Computed values

With WC, we obtain for B2 AlNi a density of states N(E) averaged over approximately E_F ± 0.2 eV of 0.408 states/eV per atom and a mean Fermi velocity ⟨v_F⟩ of 7.447 10⁵ m/s.